Simulation summary

Hf₂Zr₂O (P4/mmm) (pair: Hf Zr) was studied in a learned potential, where its lowest energy to swap two atoms with a machine-learned force field (MLFF-optimized cells, not reoptimized by DFT) equals 0.02 eV and its E(lowest other ordering) − E(crystal) from an ML potential (ML-relaxed cells without DFT relaxation, smallest cells only unless clearly negative in another) equals 14 meV atom⁻¹.